DFT results

We ran r2SCAN meta-GGA on B1 magnesium monosulfide (element: Mg) and found that its mean screening shift of Mg 2p3/2 is 1.53 eV.